a single Au adatom on Ir(111) under 1.5% of biaxial tension
functional: r2SCAN+rVV10
remark: the program warned about an electronic state
minimum adatom–Ir distance at the TS of the lowest-barrier hop: 2.61 angstrom
height h at the TS of the most favorable hop, above the top atom of the clean surface: 2.18 angstrom
net Bader charge at the saddle point of the lowest-energy hopping path: -0.07 e
magnitude of the Hirshfeld atomic spin population N↑ − N↓ of the adatom at the easiest hop's saddle point: 0.00 Bohr magnetons